Calculated properties

* Al-terminated D023-ZrAl3(110) slab with adsorbed atomic C, slab area 1.47 × 10⁻¹⁴ cm² per cell: rev-vdW-DF2 (remark: not checked against measurements; the surface itself rearranges; at best metastable in rev-vdW-DF2; lies above a mixture of thinner and denser layers in rev-vdW-DF2; may be far too high, as forms that rebuild the surface were set aside) ΔE_f per adsorbate at 8.2 nm^-2 vs. CH4(g) and H2(g), mean 1.88 eV
* adlayer of EtCp on Ir(100), slab area 1.86 × 10⁻¹⁴ cm² per cell: RPBE//rev-vdW-DF2 (remark: not checked against measurements) ΔE_f per adsorbate at 0.5 nm^-2 vs. CH4(g) and H2(g), mean 6.36 eV, ΔE_f per adsorbate at 1.1 nm^-2 vs. CH4(g) and H2(g), mean 6.57 eV, ΔE_f per adsorbate at 1.6 nm^-2 vs. CH4(g) and H2(g), mean 6.61 eV, ΔE_f per adsorbate at 2.1 nm^-2 vs. CH4(g) and H2(g), mean 6.69 eV, ΔE_f per adsorbate at 2.7 nm^-2 vs. CH4(g) and H2(g), mean 6.83 eV
* CH3CH(CH2)CH3/NiAl(100) adlayer system with Al termination, slab area 1.0 × 10⁻¹⁴ cm² per cell: RPBE//rev-vdW-DF2 (remark: not checked against measurements; a forced packing, past saturation) ΔE_f per adsorbate at 6.0 nm^-2 vs. CH4(g) and H2(g), mean 4.21 eV, ΔE_f per adsorbate at 7.0 nm^-2 vs. CH4(g) and H2(g), mean 5.06 eV, ΔE_f per adsorbate at 8.0 nm^-2 vs. CH4(g) and H2(g), mean 6.36 eV
* surface-bound N,N'-dimethylacetamidinato ligands on Al-terminated Ni2Al3 (10-11), 1.21 nm² cell, Me-amd: N,N'-dimethylacetamidinate: RPBE//rev-vdW-DF2 (remark: not checked against measurements; a forced packing, past saturation) average formation energy per adsorbate at a coverage of 5.0 nm⁻², relative to gas-phase CH4, NH3 and H2 6.38 eV
* an adlayer of atomic O on Al/Cu-terminated θ-CuAl2(101), 1.41 nm² cell: r2SCAN+rVV10//rev-vdW-DF2 (remark: not checked against measurements; the surface itself rearranges; the thin slab's top layer has slid) adsorbate formation energy averaged over the layer, 12.8 nm⁻², with the chemical potential set by O2(g) -4.50 eV
* P adatoms on Al/Cu-terminated η2-CuAl(001), axes b < c < a, slab area 1.23 × 10⁻¹⁴ cm² per cell: optB88-vdW//rev-vdW-DF2 (remark: not checked against measurements; the surface itself rearranges; lies above a mixture of thinner and denser layers in rev-vdW-DF2; may be far too high, as forms that rebuild the surface were set aside) ΔE_f per adsorbate at 12.2 nm^-2 vs. PH3(g) and H2(g), mean -0.48 eV
* Al(CH3)* on Al/Ru-terminated RuAl(110), slab area 1.01 × 10⁻¹⁴ cm² per cell: rev-vdW-DF2 (remark: not checked against measurements) mean energy of formation per adsorbate from Al(s), CH4(g) and H2(g) at 1.0 per nm² -0.94 eV, mean energy of formation per adsorbate from Al(s), CH4(g) and H2(g) at 6.9 per nm² -1.25 eV, mean energy of formation per adsorbate from Al(s), CH4(g) and H2(g) at 7.9 per nm² -1.27 eV, mean energy of formation per adsorbate from Al(s), CH4(g) and H2(g) at 8.9 per nm² -1.02 eV, mean energy of formation per adsorbate from Al(s), CH4(g) and H2(g) at 9.9 per nm² -0.84 eV